Calculated properties

Compound	System	Functional	Remark	Result
C dangling bond (backed by three Si, a C adatom over a second-layer C) with added H near the interface of SiO2 on the polar faces of 4H-SiC (model 2)	a-SiO2, 0.4 Å from interface 1 with the Si-terminated (0001) face of 4H-SiC	HSE06	one site in one model; the defect moves or rebonds away from this site	net spin moment (charge state +1) 1 μB; largest Hirshfeld spin of one atom, on Si (charge state +1) 0.53 μB
interstitial H near the Si(110)/SiO2 interface	0.2 Å deep in the Si from interface 1, bonds to 1 Si at charge +1 vs. 1 Si at charge -1	HSE06	one site in one model; its depth differs with its charge	net spin moment (charge state -1) 0.00 μB; length of the H atom's shortest bond, to Si (charge state -1) 1.505 Å; intrinsic atomic orbital (IAO) charge of the H atom (charge state -1) -0.13 e
V_O–N complex near the a-SiO2/a-InGaZnO4 interface, model 2	6.6 Å deep in a-InGaZnO4, measured from interface 1	HSE06	one site in one model	net spin moment (charge state 0) 1 μB; length of the N atom's shortest bond, to Ga (charge state 0) 1.929 Å; intrinsic atomic orbital (IAO) charge of the N atom (charge state 0) -0.63 e; largest Hirshfeld spin of one atom, on N (charge state 0) 0.74 μB